Calculated properties

## the gas-phase ion-pair formation e⁻ + 2-C4F6 → CF3CCCF2⁺ + F⁻ + e⁻, parent molecule: hexafluoro-2-butyne
ωB97M-V//ωB97X-D3(BJ) results
remark: not checked against measurements
thermochemical threshold at 0 K: 10.14 eV

## Rh⁺ + O + 2e⁻ channel of gas-phase RhO electron ionization
r2SCAN-D4//ωB97X-D3(BJ) results
remark: not checked against measurements; an atom's spin-orbit lowering may be too small
thermochemical threshold at 0 K: 12.11 eV